First-principles data

## SrZrO3 (No. 12), neutral Vac_Sr defect, calculated in a cell of 40 atoms
AM05 results
total spin magnetic moment of the cell: 2 μ_B
maximum site-projected spin moment: 0.476 μ_B

## FeCu2Al4 (I4/mmm), (101) surface, 3.8 Å film
EAM (force field) results
surface energy σ: 1.25 J m-2

## LiEuPSe4 (Ama2), neutral Li-on-P antisite, 28-atom cell
r2SCAN results
electronic density of states near the Fermi level (within about 0.4 eV): 0.651 states/eV per atom
spin polarisation near the Fermi level: 83.81 %
total spin magnetic moment of the cell: 26 μ_B
maximum site-projected spin moment: 6.674 μ_B

## Ba2SbAs (No. 8)
rMS-RPBEl results
remark: doubtful: it includes the strain energy of another functional's geometry
ΔH_mix relative to BaSb (C2/m) and BaAs (C2/m): 21.23 meV/atom

## Th2Ge (No. 140), (101) face, film 11.6 angstroms in thickness
r2SCAN results
electronic density of states near the Fermi level (within about 0.2 eV): 0.931 states/eV per atom

## Sr4SSe3 (No. 13), neutral Vac_S defect, pure-element reservoirs, 32-atom supercell
BEEF-vdW results
remark: doubtful: it includes the strain energy of another functional's geometry
formation energy E_f: 5.03 eV

## AgAt (F-43m), (110) surface, 9.4 Å film
HISS results
valence band maximum below the vacuum level: 6.36 eV

## Cs4Cl3Br (No. 221)
RS-DDH results
calculated width of the largest electronic gap close to E_F: 7.685 eV
calculated occupied-unoccupied gap: 7.685 eV

## Ge8SiC (No. 44)
HSE06 results
electronic density of states near the Fermi level (within about 0.4 eV): 0.028 states/eV per atom

## HfH2Se2 (C2/m)
PBEsol results
remark: doubtful: it relaxed to a cell whose proportions differ from the given one's by over 8%
orientationally averaged effective hole mass (harmonic average): 0.247 m_0
G_Hill: 8.83 GPa
Hill-averaged Young's modulus: 21.29 GPa
Poisson's ratio (Voigt–Reuss–Hill average): 0.205
polycrystalline P-wave velocity: 2.171 km/s

## HfPtNiIn, (110) thin film, thickness of about 9 Å, with substitution of the outermost In by Ga
HSE06 results
calculated band gap E_g: 0.00 eV

## Cs3Rb3Bi2, (11-20) thin film, thickness of about 10 Å, with substitution of the outermost Cs by Na
optB88-vdW results
remark: doubtful
workfunction: 2.34 eV

## BaPt4Si4, (100) thin film, roughly 13 angstroms thick, using the ordered phase's crystallographic axes, outermost platinum atoms replaced by palladium
HSE06 results
electronic density of states near the Fermi level (within about 0.2 eV): 0.206 states/eV per atom

## Sc4N2Te3 (No. 62), Y_Sc defect (9-fold site), substituted fraction x = 1/16
PBEsol results
substitution energy E_sub: -0.10 eV

## Zr3Rh2AuAl3 (P-62m), neutral N interstitial, 27-atom cell
HSEsol+SOC results
remark: doubtful: the average over energy may be far from the value at the Fermi level itself, and can even change the other way
electronic density of states near the Fermi level (within about 0.4 eV): 0.265 states/eV per atom

## In4Al3P7 (R3m), neutral P vacancy (site 5 of 7), 42-atom cell, from the pure elements
r2SCAN+D3(BJ)-ATM results
formation energy E_f: 2.63 eV